First-principles data

## sphalerite-type CdTe, +1.5% biaxial (001) strain at constant perpendicular cell length
HSE06@PBE results
calculated smallest valence-to-conduction band gap at the same k-point: 1.219 eV
experimental value: unstrained CdTe (sphalerite, F-43m): band gap 1.5 eV (at Γ)

## ordered InTe0.25Se0.5S0.25 (R3m), -2.25% biaxial (0001) strain at constant perpendicular cell length
PBE+D3(BJ) results
hole eff. mass (directional harmonic avg.): 0.320 m_0
E_strained − E_unstrained: 8.331 meV atom⁻¹
mean in-plane stress σ_∥ (positive = tensile): -2.059 GPa

## Sn3N4 (I-43d)
PBE results
CBM effective mass: 0.10 m_0

## GaAl2As2Sb (P3m1)
PBEsol results
K_0: 63 GPa

## CaSnZr2S6 (P4/mmm)
PBE results
lowest Γ-point phonon frequency excluding acoustic modes (imaginary reported as negative): -137.2 cm-1

## V3Mn3Sn2 (Pm), pressurized to 2.5 GPa
r²SCAN results
remark: doubtful
magnetic moment per atom: 0.79 Bohr magnetons per atom

## Ti6CN5 (P2/m)
PBEsol results
ΔE_f: -1.82 eV/atom

## AgNiPBr (R3m)
PET-OMat-S (machine-learned potential) results
ΔE_f: -0.10 eV/atom

## Pb2CuO3 (Immm)
PBEsol results
electronic density of states near the Fermi level (within about 0.2 eV): 0.143 states/eV per atom

## MgCd2CoO4 (Cm)
MACE-MPA-0 (machine-learned potential) results
K_0: 101 GPa

## ordered ZnS0.25Se0.25Te0.5 (Pm)
Stillinger-Weber (force field) results
volume: 24.9 A^3/atom

## CoCr2O4 (F-43m)
SCAN results
magnetic moment per atom: 0.86 Bohr magnetons per atom
experimental value: CoCr2O4 (phase not stated): saturation moment per atom 0.0257 μB (4.2 K, measured at 10 kOe)